Calculated properties

According to r2SCAN+rVV10//rev-vdW-DF2, the reaction Ru(dmpd)2(g) + 11 O2(g) → Ru(s) + 8 CO2(g) + 6 CO(g) + 11 H2(g) (dmpd: 2,4-dimethylpentadienyl) (remark: this method missed its lab check, putting depositions too far uphill) has an electronic reaction energy of -33.25 eV, a reaction free energy with each gas at 1 bar (200 °C) of -43.50 eV, a reaction free energy with each gas at 1 bar (300 °C) of -45.20 eV and a reaction free energy with each gas at 1 bar (400 °C) of -46.93 eV.

At the optB88-vdW//rev-vdW-DF2 level, the reaction NiCp(NO)(g) + 23/2 O3(g) → Ni(s) + 5 CO2(g) + 1/2 N2(g) + 23/2 O2(g) + 5/2 H2O(g) (remark: this method missed its lab check, putting depositions too far uphill) shows an electronic reaction energy of -42.11 eV, a reaction free energy with each gas at 1 bar (200 °C) of -46.69 eV, a reaction free energy with each gas at 1 bar (300 °C) of -47.69 eV and a reaction free energy with each gas at 1 bar (400 °C) of -48.67 eV.